Computed values

InGaZnO4 in the amorphous state, Zn atom (bonded to 4 O at 1.92 to 2.00 Å), defect-free, quenched sample 1 | r2SCAN meta-GGA (remark: such values missed their lab check; a learned potential made the glass) | ⁶⁷Zn quadrupole coupling C_Q (eQV_zz/h) 29.9 MHz | η_Q 0.28
amorphous InZnO_x (In/Zn = 1/2), Zn atom (bonded to 4 O; 2.47 Å from the defect) at an O vacancy holding two H (charge +2; as one H on metal and a hydroxyl; the missing O was bonded to 2 In and 2 Zn; nearest metals Zn at 2.0 Å, In at 2.1 Å, In at 2.6 Å, Zn at 3.0 Å and Zn at 3.0 Å) | LAK on r2SCAN geometries (remark: such values missed their lab check; a learned potential made the glass) | ⁶⁷Zn quadrupole coupling C_Q (eQV_zz/h) 34.5 MHz
amorphous InZnO_x (In/Zn = 1/5), Zn atom (bonded to 4 O at 1.91 to 2.12 Å), defect-free, quenched sample 2 | HSE06 on r2SCAN geometries (remark: such values missed their lab check; a learned potential made the glass) | ⁶⁷Zn quadrupole coupling C_Q (eQV_zz/h) 27.0 MHz
amorphous InZnO_x (In/Zn = 1/3), Zn atom (bonded to 4 O at 1.93 to 2.04 Å), defect-free, quenched sample 3 | LAK on r2SCAN geometries (remark: such values missed their lab check; a learned potential made the glass) | ⁶⁷Zn quadrupole coupling C_Q (eQV_zz/h) 23.5 MHz
amorphous GaZnO_x (Ga/Zn = 1/2), Zn atom (with a share of the trapped electrons; neighbours O at 1.97, 2.02 and 2.18 Å; nearest metal Zn at 2.45 Å; 1.6 Å from the defect) at an O vacancy holding one H (charge -1; as H on metal; the missing O was bonded to 1 Ga and 3 Zn; nearest metals Zn at 1.5 Å, Zn at 1.6 Å, Zn at 1.8 Å, Zn at 2.0 Å and Zn at 3.3 Å) | r2SCAN meta-GGA (remark: such values missed their lab check; a learned potential made the glass; metals trap two of the electrons, and in HSE06 such forms are almost never as stable as charge +1) | ⁶⁷Zn quadrupole coupling C_Q (eQV_zz/h) -20.9 MHz | η_Q 0.78
amorphous Ga-Zn oxide (Ga:Zn = 1:5), Zn atom (bonded to 4 O at 1.96 to 2.03 Å) (the lower in coupling of 2 such), defect-free, quenched sample 1 | r2SCAN meta-GGA (remark: such values missed their lab check; a learned potential made the glass) | ⁶⁷Zn quadrupole coupling C_Q (eQV_zz/h) -17.3 MHz | η_Q 0.75
amorphous In-Ga-Zn oxide (In:Ga:Zn = 4:2:3), Zn atom (bonded to 4 O at 1.91 to 2.10 Å), defect-free, quenched sample 3 | r2SCAN meta-GGA (remark: such values missed their lab check; a learned potential made the glass) | ⁶⁷Zn quadrupole coupling C_Q (eQV_zz/h) -25.1 MHz | η_Q 0.57
amorphous oxide with a metal composition of In:Ga:Zn = 1:1:4, Zn atom (bonded to 4 O; 3.37 Å from the defect) at an O vacancy (charge 0; the missing O was bonded to 4 Zn; nearest metals Zn at 1.5 Å, Zn at 1.8 Å, Zn at 1.9 Å, Zn at 2.8 Å and Zn at 3.3 Å) | r2SCAN meta-GGA (remark: such values missed their lab check; a learned potential made the glass) | ⁶⁷Zn quadrupole coupling C_Q (eQV_zz/h) 20.1 MHz | η_Q 0.61
amorphous In-Ga-Zn oxide (In:Ga:Zn = 1:3:6), Zn atom (bonded to 3 O at 1.83 to 1.90 Å), defect-free, quenched sample 3 | LAK on r2SCAN geometries (remark: such values missed their lab check; a learned potential made the glass) | ⁶⁷Zn quadrupole coupling C_Q (eQV_zz/h) 57.6 MHz
amorphous In-Ga-Zn oxide (In:Ga:Zn = 1:3:2), Zn atom (bonded to 5 O; 3.24 Å from the defect) at an O vacancy (charge 0; the missing O was bonded to 1 In, 1 Ga and 1 Zn; nearest metals Zn at 1.5 Å, Ga at 1.6 Å, In at 2.5 Å, Ga at 3.1 Å and Ga at 3.1 Å) | r2SCAN meta-GGA (remark: such values missed their lab check; a learned potential made the glass; the sign means little, as η is near 1) | ⁶⁷Zn quadrupole coupling C_Q (eQV_zz/h) -19.8 MHz | η_Q 0.92
amorphous oxide with a metal composition of In:Ga:Zn = 2:1:2, Zn atom (bonded to 4 O; 3.78 Å from the defect) at an O vacancy holding one H (charge +1; as H on metal; the missing O was bonded to 3 In and 1 Ga; nearest metals Ga at 1.8 Å, In at 2.4 Å, In at 2.5 Å, In at 2.5 Å and Ga at 3.6 Å) | LAK on r2SCAN geometries (remark: such values missed their lab check; a learned potential made the glass) | ⁶⁷Zn quadrupole coupling C_Q (eQV_zz/h) 9.0 MHz
amorphous In-Ga-Zn oxide (In:Ga:Zn = 2:1:1), Zn atom (neighbours O at 1.87, 2.06, 2.20 and 2.20 Å; H at 1.90 Å; nearest metal Ga at 2.85 Å; 1.9 Å from the defect) at an O vacancy holding two H (charge 0; as two H on metals; the missing O was bonded to 2 In and 2 Zn; nearest metals Zn at 2.0 Å, In at 2.1 Å, In at 2.2 Å, Zn at 2.5 Å and Zn at 3.4 Å) | HSE06 on r2SCAN geometries (remark: such values missed their lab check; a learned potential made the glass) | ⁶⁷Zn quadrupole coupling C_Q (eQV_zz/h) -32.8 MHz | η_Q 0.81